Simulation summary

Compound & Space group & Theory & Result \\
\hline
TiRaTeO$_{6}$ & P-31c & DFT (r2SCAN) & distance to the next valence band 0.20 eV \\
NiFeZr$_{2}$Sb$_{2}$ & I-42d & DFT (r2SCAN) & formation energy -0.68 eV per atom \\